First-principles data

SiClOC(CH3)(CHC(CH3)(O))(a) fragmentation to acac(a) + SiCl(a) on (111)-oriented NiSi2 with a terminating layer of Si, acac: acetylacetonate; RPBE//rev-vdW-DF2 (remark: not checked against measurements); ΔE_rxn (species adsorbed separately) 0.37 eV
Ru(0001), with a quarter layer of O in hcp hollows (2×2), surface Ru atom (bonded to O and 9 Ru, and to Cl of the adsorbate; 1.1 Å below the adsorbate-free surface's top heavy atom; one of 2 alike) beside intact adsorbed MoCl5, coverage 0.99 per nm²; r2SCAN on r2SCAN+rVV10 geometries (remark: at best metastable, as a reacted form is lower); atoms-in-molecules (AIM) charge on Ru in the ground state 0.34 e; Bader atomic charge q(Ru) in the core-hole final state, hole charge counted 0.02 e
wurtzite-type GaN with strontium substituted on 12.5% and titanium on 12.5% of the cation sites, zero pressure, one Ga36Sr6Ti6N48 SQS; GGA-PBEsol (remark: not checked against measurements); cell parameter a 3.297 Å; c-axis lattice constant 5.276 Å
polar orthorhombic (Pca21) ZrO2 with Gd on 6.25% of the cation sites and compensating vacancies on 1.56% of the O sites, (001) film at -1% biaxial strain, one quasi-random Zr30Gd2O63 cell, uniform polarization reversal with oxygen crossing the cation planes, through Pbcm; HSE06 on r2SCAN+rVV10 geometries (remark: not checked against measurements); energy barrier for polarization reversal 175.0 meV per formula unit
beta-Si3N4 (0001) surface, 6.0 NH2/nm² + 6.0 NH/nm², reaction N-SiH3* + H → N-SiH2* + H2 (hydrogen abstraction by a radical; following N-H* + SiH3(NiPr2) → N-SiH3* + HNiPr2; the grafted Si is bonded to one NH of the surface), 1.50 nm² surface cell; rev-vdW-DF2//r2SCAN+rVV10 (remark: not checked against measurements; no saddle was found); overall barrier height, largest energy difference between any state and a later, higher one, counting desorption 0.05 eV
gaseous MnMe(CO)2⁻, quartet, anion of: dicarbonyl(methyl)manganese; ωB97M-V//ωB97X-D3(BJ) (remark: the doublet is spin-contaminated, so the true gap may differ much; spin-contaminated); electronic energy of the doublet relative to the quartet 0.49 eV
cubic TiN (titanium nitride) in Fm-3m, #225, vacancy-mediated Au diffusion, occupying the N lattice site, associated with a missing N atom; PBEsol on r2SCAN geometries (remark: the same calculation in r2SCAN missed its lab check); E_a for diffusion at constant c_v 3.44 eV
diamond cubic silicon in Fd-3m, #227, Y(i), charge +2, spin 1/2, about C3v symmetry, nucleus: Si with 4 Si at 2.35 Å, 5.99 Å from the atom with the most spin, mean of 3 alike; DD-PBE0 on HSE06 geometries; net spin within the atom's Voronoi cell 0.007 electrons
amorphous InGaZnO4 (a-InGaZnO4), O atom (bonded to 1 In, 1 Ga and 2 Zn at 1.88 to 2.18 Å), quenched structure 3, no defects; LAK on r2SCAN geometries (remark: such values missed their lab check; a learned potential made the glass); oxygen-17 quadrupolar coupling C_Q -3.16 MHz
gaseous ZrFCl2, name: dichlorofluorozirconium; B2GP-PLYP-D3(BJ)//ωB97X-D3(BJ); vertical IP 8.10 eV
unimolecular decomposition PH2F⁻ → H + PHF⁻ in vacuum; ωB97M-V//ωB97X-D3(BJ) (remark: not checked against measurements; the ion is at best metastable); dissociation energy at 0 K 1.81 eV
the reaction BHN(CH3)2* → N(CH3)2* + BH* on W(110); rev-vdW-DF2 (remark: not checked against measurements); ΔE_rxn (species adsorbed separately) 0.34 eV
dissociative attachment process e + MoOFCl → Cl + MoOF⁻ in the gas phase; B2GP-PLYP-D3(BJ)//ωB97X-D3(BJ) (remark: not checked against measurements); thermodynamic threshold (T = 0 K) 3.08 eV
SiC in P63mc, 4H polytype, in tension along [2-1-10], other stresses relaxed; r²SCAN; lateral strain normal to both the tensile axis and [0001] at 15% elongation -3.2 %; lateral strain normal to both the tensile axis and [0001] at 17.5% elongation -3.7 %; lateral strain normal to both the tensile axis and [0001] at 20% elongation -4.3 %; lateral strain normal to both the tensile axis and [0001] at 22.5% elongation -4.9 %; lateral strain normal to both the tensile axis and [0001] at 25% elongation -5.6 %; lateral strain normal to both the tensile axis and [0001] at 27.5% elongation -6.4 %
third transition state in the aqueous cleavage of the Si-O bond of SiH(OH)2-OSiH3 (a cluster model of hydrogen silsesquioxane) by HF with H3O⁺, 3 further explicit waters, etchant at 1 mol/L, its parts already together, associative path; at this point: Si-O breaks; ωB97M-V/SMD//B3LYP-D4; Wiberg bond index (WBI) for the Si-O bond to the departing group 0.22; q_IAO(central Si) 1.70 e; net atomic charge of the leaving O from IAO population analysis -0.88 e
vacancy-compensated Sb-doped Pca2₁ Hf0.5Zr0.5O2, Sb on 6.25% of cation sites and vacancies on 1.56% of O sites, zero pressure, one Hf15Zr15Sb2O63 SQS; r²SCAN (remark: not checked against measurements); average high-frequency dielectric constant ε_∞ 4.99
a-SiOCN containing 11 at.% H (Si40O40N18C10H14 cell), one CO2 molecule, at one cell's bottleneck, in a ring of 8 Si, 2 C, 1 N and 5 O atoms, centred 1.86 Å from the nearest atom of the undisturbed glass, closest contact C to H 2.35 Å, at the transition state; r2SCAN+rVV10 (remark: the glass is a bond-switching model; for the intact gas, which may also react with the glass); 7th highest harmonic eigenfrequency of the guest with the glass immobilised 160 cm-1; 8th highest harmonic eigenfrequency of the guest with the glass immobilised 120 cm-1
gaseous Zn(OtBu), name: (tert-butoxo)zinc; r2SCAN-D4//ωB97X-D3(BJ) (remark: not checked against measurements); vertical IP 8.16 eV; vertical EA 1.41 eV; adiabatic electron affinity 1.60 eV; E(neutral) − E(anion) at the anion's equilibrium geometry 1.84 eV
wurtzite AlN in P63mc, Sc on Al's site next to interstitial H, charge +1, Cs symmetry, local vibrational mode: the highest of 3, mainly a stretch of N-H; r²SCAN; harm. freq. 3269 cm-1; harmonic LVM frequency ω after D-for-H substitution at the defect 2387 cm-1; mode wavenumber in the harmonic approximation (one N 1.03 Å from the defect's H labelled as ¹⁵N rather than ¹⁴N) 3262 cm-1
SiBr2 adsorbed on Si-terminated C54-TiSi2(111); rev-vdW-DF2 (remark: some starts fell apart, so it may be short-lived); change in zero-point energy upon adsorption 0.03 eV; net charge of the adsorbed species by Bader analysis -0.31 e; adsorption-induced work function change at a coverage of one adsorbate per 1.36 nm² 0.21 eV; ω_max of the adsorbate (harmonic) 406 cm-1
Al2O3 (amorphous, 7.2 surface F per nm²), Cl atom (bonded to Zr; one of 3 alike) of intact adsorbed ZrCl4, surface coverage 0.90 nm⁻²; HSE06 ΔSCF on r2SCAN+rVV10 geometries (remark: not checked against measurements; one small patch, and a learned potential made the glass; the surface is metastable, as it has a lower form; a bond of the surface opens); Cl 2p3/2 XPS chemical shift referenced to the Cl atom bonded to Zr in the free ZrCl4 molecule -1.13 eV
gaseous InH3(NMe3), name: trihydrido(trimethylamine)indium; ωB97X-D3(BJ); zero-point energy 3.866 eV
atomic H adsorbed on Pt(111), with a quarter layer of O in fcc hollows (2×2), coverage of 0.94 nm⁻²; rev-vdW-DF2 (remark: not checked against measurements); adsorbate binding energy E_b (more negative = stronger binding) -2.80 eV; ΔE_ads relative to ½ H2(g) -0.37 eV
C in place of one N atom 4.8 Å below the N-terminated ε-TaN(10-11) surface; rev-vdW-DF2 (remark: run without spin, though it may be magnetic); C z-coordinate relative to the top atoms of the clean slab (positive towards vacuum) -4.79 Å; off-center displacement of C 0.01 Å; nearest-neighbor C–Ta distance 2.07 Å; C Bader charge -1.66 e; greatest distance moved by a host atom 0.03 Å
amorphous In-Ga-Zn-O (In:Ga:Zn = 3:2:1), In atom (neighbours O at 2.14, 2.16, 2.16, 2.18 and 2.24 Å; nearest metal Ga at 3.12 Å; 2.05 Å from the defect) at an O vacancy (charge +2; the missing O was bonded to 2 In and 1 Ga; nearest metals In at 2.0 Å, In at 2.4 Å, Ga at 2.6 Å, Ga at 3.0 Å and Ga at 3.4 Å); LAK on r2SCAN geometries (remark: such values missed their lab check, which had only other elements; a learned potential made the glass); ¹¹⁵In nuclear quadrupole coupling constant (C_Q) 185 MHz; quadrupolar asymmetry parameter η_Q 0.44
cubic Cu (copper) in Fm-3m, #225, foreign Sn atom on the (111) crystal face, unreconstructed vicinal (332) surface, close-packed B-type steps (triangular microfacet), terrace width 11.7 Å, Sn adatom in an fcc hollow site on the terrace, one per 7.6 Å of step length; GGA-PBEsol (remark: not checked against measurements; on a coarse k-mesh); energy relative to the most stable adatom site on the terrace 0.02 eV
monoclinic ZrO2 in P21/c, C on O's site next to C on O's site, charge -2, at a 4-fold site of O and a 3-fold site of O, C1 symmetry, local vibrational mode: the only one, mainly a stretch of C-C; r²SCAN (remark: its lab check passed, but had no case like this); change in harmonic wavenumber when both of the defect's carbon-12 atoms are replaced by carbon-13 -38.3 cm-1
splitting of chemisorbed SiHBr into adsorbed SiBr and a hydrogen adatom on Si-terminated WSi2(112) with the tetragonal structure; rev-vdW-DF2 (remark: not checked against measurements; the surface itself rearranges); ΔE_rxn (species adsorbed separately) -0.18 eV
product complex of the gas-phase protolysis Ni(CH2CHCH2)Cp + HCl → Ni(CH2CHCH2)Cl + CpH, S = 0; r2SCAN-D4//ωB97X-D3(BJ) (remark: not checked against measurements); enthalpy at 298 K with respect to the infinitely separated reactants -38.9 kJ mol⁻¹
molybdenite (molybdenum disulfide) in P6_3/mmc, #194, P(Mo); r2SCAN+rVV10 with HSE06 band edges (remark: this method missed its lab check); highest stable defect charge state 0.00 e; lowest stable charge state q -1 e
monoclinic hafnium oxide, Mg(Hf), -2 charge state, excluding phonon scattering by free carriers, isotropic average; PBEsol (partly with r2SCAN force constants) + T-matrix and Boltzmann transport (remark: the same calculation in r2SCAN missed its lab check on dopants that give free carriers; the defect's scattering is probably a little low; the host's anharmonic force constants fit less well than usual); κ_lat(300 K) at a defect concentration of 1×10¹⁷ cm⁻³ 13.1 W/(m·K); lattice thermal conductivity κ_L (300 K, 1e18 defects/cm³) 13.1 W/(m·K); κ_L at 300 K with 1 × 10¹⁹ defects/cm³ 12.8 W/(m·K); lattice thermal conductivity κ_L (300 K, 1e20 defects/cm³) 10.9 W/(m·K); lattice thermal conductivity at 300 K for a defect concentration of 1 × 10²¹ cm⁻³ 5.92 W/(m·K)
wurtzite GaN with Y on 16.7% of the cation sites, (0001) film at +2% biaxial strain, one quasi-random Ga40Y8N48 cell; r²SCAN (remark: not checked against measurements); piezoelectric coupling coefficient k_t^2 8.4 %